Simulation summary

Task: estimate the harmonic transition-state theory on rev-vdW-DF2 result for the reaction Ru(tmm)(CO)3* + O* → Ru(CH2C(CH)CH2)(CO)3* + OH* on Ru(0001) (tmm: trimethylenemethane) (remark: this method missed its lab check on barriers).
Answer: log10 k_fwd (s⁻¹ per site, unit coverages) at 200 °C -1.9, log10 k_fwd (s⁻¹ per site, unit coverages) at 300 °C 0.6 and log10 k_fwd (s⁻¹ per site, unit coverages) at 400 °C 2.4

Q: What does r²SCAN+rVV10 give for wurtzite-type GaN with scandium substituted on 45.8% of the cation sites (relaxed lattice parameters and positions (zero stress), one Ga26Sc22N48 SQS, no configurational averaging)?
A: The Bader charge of Ga (average) is 1.64 e, the Bader charge of Sc (average) is 1.88 e and the Bader charge of N (average) is -1.75 e.

Task: estimate the LAK on r²SCAN geometries result for an O atom (neighbours Ga at 1.86 Å (which has 4 O), In at 2.18 Å (4 O), In at 2.19 Å (5 O), Zn at 2.22 Å (4 O); 2.68 Å from the defect) at an O vacancy holding one H (charge +1; as H on metal; the missing O was bonded to 2 Ga and 1 Zn; nearest metals Ga at 1.8 Å, Zn at 1.9 Å, Ga at 2.6 Å, Ga at 2.7 Å and Ga at 3.7 Å) in non-crystalline In–Ga–Zn oxide with [In]:[Ga]:[Zn] = 2:1:1 (remark: such values missed their lab check; a learned potential made the glass).
Answer: ¹⁷O quadrupole coupling constant (C_Q) 3.32 MHz and quadrupole asymmetry parameter η 0.73

Q: What does r²SCAN ΔSCF on r²SCAN+rVV10 geometries give for a Cl atom (bonded to Zr, and to Zn of the surface) of intact adsorbed ZrCl4 on clean amorphous InGaZnO4 surface (surface coverage 0.86 nm⁻²) (remark: its lab check passed, but had no case like this; one small patch, and a learned potential made the glass)?
A: The Cl 2p3/2 core-electron binding energy (CEBE) from the adsorbate-free substrate's vacuum level on a scale anchored to one measured line is 204.96 eV.

Q: What does r²SCAN+rVV10 give for a 3-atom In cluster on W(110) (unreacted with the surface) (remark: this method missed its lab check)?
A: The energy of the heaped or upright form less the flat-lying form is 1.36 eV.

Task: estimate the RPBE//rev-vdW-DF2 result for c-[CCCCCH(O)CH]* → CCHCH(O)CCC* on Mo(110) (remark: not checked against measurements).
Answer: ΔE of reaction with adsorbates at infinite separation -0.87 eV

Q: What does PBEsol on r²SCAN+rVV10 geometries give for a freestanding (-111)-oriented monoclinic Hf0.5Zr0.5O2 (P21/c) thin film with a thickness of 5 cation layers (Hf planes alternating with Zr planes, HF coverage: 4 per 44 Å² cell on each face) (remark: not checked against measurements)?
A: The specific surface energy (mean of both faces, relative to the crystal and free HF at 0 K) is -1.0 J m⁻², the energy measured from the monoclinic (P21/c) bulk and a reservoir of free HF at 0 K is -277.9 meV per cation and the adsorption energy per HF relative to the bare film (negative if favorable) is -1.468 eV.

Task: estimate the rev-vdW-DF2 result for Zn(Me-amd) adsorbed on Ni(111) (Me-amd: N,N'-dimethylacetamidinate) (remark: some starts fell apart, so it may be short-lived).
Answer: closest Zn(ads)–Ni(surf) contact 2.37 Å, closest N(ads)–Ni(surf) contact 1.97 Å, intra-adsorbate Zn–N bond length 1.92 Å, longest intra-adsorbate C-N bond length 1.47 Å and carbon–carbon bond length in the adsorbate 1.51 Å

Task: estimate the PBEsol on HSE06+D3(BJ) geometries result for a Se vacancy (charge 0; 1.6 Å into the monolayer WSe2 from the interface; nearest its centre are W at 2.5 Å, W at 2.5 Å and W at 2.6 Å) in a stack of amorphous HfO2 on monolayer WSe2 (remark: atoms' shifts narrowly missed their lab check; one small model of the interface).
Answer: initial-state Hf 4f binding energy shift due to the defect, for a single atom 3.5 Å from the defect centre 0.00 eV, defect-induced O 1s XPS binding energy shift in the initial-state approximation, averaged over 2 atoms located 3.6 Å from the center of the defect 0.05 eV, initial-state W 4f binding energy shift due to the defect, for a single atom 4.1 Å from the defect centre 0.04 eV, defect-induced W 4f XPS binding energy shift in the initial-state approximation, averaged over 2 atoms located 4.2 Å from the center of the defect 0.03 eV and initial-state O 1s binding energy shift due to the defect, for a single atom 4.2 Å from the defect centre 0.03 eV

Task: estimate the HSE06 result for a substitutional Co atom in elemental silicon-I (total spin moment of 2 μB in the -1 charge state and 3 μB in the -2 charge state).
Answer: (−1/−2) CTL above the VBM 0.92 eV and (−1/−2) CTL below the CBM 0.22 eV
Measurements on Si (Fd-3m) find a defect level below the conduction band of 0.53 eV (for Co, acceptor, Co2- level).

Q: What does a collision-limit estimate on r²SCAN-D4//PBE0-D3(BJ) give for the gas-phase reaction [Hf(NHMe)4]2 → 2 Hf(NHMe)4 (remark: not checked against measurements)?
A: The log10(k∞,max/s⁻¹) at 200 °C is 5.9, the log10(k∞,max/s⁻¹) at 300 °C is 8.7 and the log10(k∞,max/s⁻¹) at 400 °C is 10.6.

Q: What does scalar-relativistic r²SCAN give for an isolated pair of neutral Cr and Mn atoms (lowest electronic state found)?
A: The energy of the next electron configuration found above the lowest at 0.2 Å separation is 0.17 eV, the energy of the next electron configuration found above the lowest at 0.4 Å separation is 0.45 eV, the energy of the next electron configuration found above the lowest at 0.45 Å separation is 0.60 eV, the energy of the next electron configuration found above the lowest at 0.6 Å separation is 0.90 eV, the energy of the next electron configuration found above the lowest at 0.7 Å separation is 0.48 eV and the energy of the next electron configuration found above the lowest at 0.8 Å separation is 0.41 eV.

Task: estimate the r²SCAN+rVV10//rev-vdW-DF2 result for CH3 adsorbed on Si-terminated tetragonal WSi2(112) (A = 1.24 nm²) (remark: not checked against measurements; the surface itself rearranges).
Answer: E_ads per adsorbate at 6.4 nm⁻² (average, negative = bound) -2.38 eV, E_ads per adsorbate at 8.0 nm⁻² (average, negative = bound) -2.16 eV and E_ads per adsorbate at 9.6 nm⁻² (average, negative = bound) -1.98 eV

Q: What does LAK on r²SCAN geometries give for a Zn atom (bonded to 4 O; 3.48 Å from the defect) at an O vacancy (charge 0; the missing O was bonded to 4 Zn; nearest metals Zn at 1.5 Å, Zn at 1.5 Å, Zn at 1.8 Å, Ga at 2.9 Å and Zn at 3.0 Å) in amorphous Ga-Zn oxide (Ga:Zn = 1:2) (remark: such values missed their lab check; a learned potential made the glass)?
A: The electric quadrupole interaction constant C_Q(⁶⁷Zn) is 17.2 MHz.

Task: estimate the HSE06-D3(BJ)//r²SCAN+rVV10 result for a full inhibitor layer of trimethylamine (bound by NMe3 → NMe3*) on amorphous HfO2 with 6.7×10¹⁴ OH/cm² (1.19 nm² surface unit cell, packing density 1.7 molecules/nm²) (remark: r2SCAN+rVV10 missed its lab check on layers' densities and losses; one more molecule would fit; one patch of a glass that a learned potential made; this layer may not form).
Answer: average energy change of the reaction per molecule -0.96 eV and ΔE for re-adding the most weakly bound molecule to the layer -0.70 eV

Task: estimate the transition-state theory on HSE06-D3(BJ)//r²SCAN+rVV10 result for the reaction RuO4 → RuO4 (which only trades O with the surface, and is left with no bond to it) on model native oxide of W: a-WO3, 4.1 OH nm⁻² (1.46 nm² periodic slab, gas held at 10 Pa) (remark: r2SCAN+rVV10 missed its lab check on sticking probabilities; one patch of a glass that a learned potential made; the saddle covers only part of the step; the saddle may be that of another motion).
Answer: Arrhenius activation energy of the surface reaction starting from the adsorbed state at 250 °C 1.25 eV, log10 of the rate constant from the adsorbed state in s⁻¹ at 250 °C -0.4 and log10 of the forward turnover frequency in s⁻¹ at 250 °C, neglecting the reverse reaction -7.4

Q: What does LAK give for LaRh3 (P63/mmc) (r2SCAN structure)?
A: The G/A (ballistic) across (0001) is 0.468 ×10¹⁵ S/m², the G/A (ballistic) across (10-10) is 0.563 ×10¹⁵ S/m², the G/A (ballistic) across (11-20) is 0.589 ×10¹⁵ S/m² and the G/A (ballistic) across (10-11) is 0.570 ×10¹⁵ S/m².

Task: estimate the transition-state theory on ωB97M-V//r²SCAN+rVV10 result for the reaction OH* + PhCOOH → C7H5O2* + H2O (PhCOOH = benzoic acid) on SiOCH model surface of methylated a-SiO2 (2.8 Si-CH3/nm², 1.4 OH/nm²) (1.45 nm² periodic slab, gas held at 10 Pa) (remark: r2SCAN+rVV10 missed its lab check on sticking probabilities; one patch of a glass that a learned potential made; the slab may have a lower form).
Answer: Arrhenius activation energy of the surface reaction starting from the adsorbed state at 250 °C 1.02 eV, log10 of the rate constant from the adsorbed state in s⁻¹ at 250 °C 2.6, base-10 logarithm of the reverse rate coefficient in s⁻¹ at 250 °C 4.2 and log10 of the reactive sticking coefficient at 250 °C -7.6

Q: What does PBEsol ΔSCF on r²SCAN+rVV10 geometries give for a C atom (bonded to 3 H and N; C-N 1.47 Å; one of 5 alike) of intact adsorbed ZrCp(NMe2)3 on bare (0001) surface of α-Al2O3 (surface coverage 0.73 nm⁻²) (remark: its lab check passed, but had no case like this; partly dissociated, with a bond stretched by over 18%; at best metastable, as a reacted form is lower)?
A: The C 1s core-electron binding energy (CEBE) from the adsorbate-free substrate's vacuum level on a scale anchored to one measured line is 290.43 eV.

Task: estimate the HISS result for a dangling bond on an O atom bonded to two Hf, near the interface between amorphous HfO2 and 1L WS2 (1.1 Å into the amorphous HfO2 from interface 2, total charge 0, reaction: O-H + H′2 → O-H′ + HH′) (remark: one path at one site in one model; not checked against measurements).
Answer: IS energy vs. isolated neutral passivated site + H2(g) 0.46 eV, transition state (TS) energy with the non-interacting neutral passivated defect and H2 gas molecule as the reference 3.51 eV and E_FS relative to isolated neutral passivated site + H2(g) 0.46 eV

Q: What does ωB97M-V/C-PCM//B3LYP-D4 give for the wet-etch step in which HF in water breaks the Si-Ge bond of the SiGe cluster model Si(OH)3-GeH3 (1 M etchant, 3 more waters treated explicitly, associative channel) (remark: this method missed its lab check)?
A: The ΔG of the reactant complex vs. separated reactants (25 °C) is 20.2 kJ/mol, the ΔG_TS1 vs. isolated reactants (Si–F bond making plus 2 H transfers, T = 25 °C) is 63.1 kJ/mol, the Gibbs free energy of the first intermediate (adduct) relative to the separated reactants at 25 °C is 39.1 kJ/mol, the G(TS2) − G(separated reactants) for the Si–Ge bond-breaking step at 25 °C is 59.5 kJ/mol, the Gibbs free energy of the second intermediate (bond cleaved, new group on the central atom) relative to the separated reactants at 25 °C is 36.0 kJ/mol and the free energy of the product complex with respect to the isolated reactants at 25 °C is -92.9 kJ/mol.

Q: What does r²SCAN+rVV10 on rescaled r²SCAN geometries give for an interstitial F atom in hexagonal tantalum disilicide (P6222) (most stable configuration, F chemical potential from HF (reactant) and H2 (product)) (remark: not checked against measurements)?
A: The solution energy without ZPE correction is 3.67 eV and the solution energy with zero-point vibrational energy (ZPVE) evaluated at the r2SCAN level is 3.63 eV.

Q: What does r²SCAN give for an In atom (bonded to 5 O; 3.79 Å from the defect) at interstitial H (charge -1; as H on metal; nearest metals In at 1.8 Å, In at 1.9 Å, In at 2.8 Å, In at 2.9 Å and In at 3.5 Å) in amorphous In2O3 (remark: not checked against measurements; a learned potential made the glass; usually not the lowest form at this charge; without the cell's charged background, about 0.2 eV higher per unit of positive charge; with the core hole its sign may differ)?
A: The initial-state ΔBE(In 1s) vs. the In mean in the defect-free film is -0.20 eV and the initial-state ΔBE(In 1s) vs. the same atom without the defect is -0.27 eV.

Task: estimate the optB88-vdW//rev-vdW-DF2 result for the reaction CCN* → C2* + N* on Al-terminated θ-CuAl2(001) (remark: the same calculation in rev-vdW-DF2 missed its lab check).
Answer: activation barrier relative to the adsorbed reactant 1.76 eV